DFT results

## HgSrS2 [C2/m, No. 12]
PBEsol results
density: 5.00 g/cm³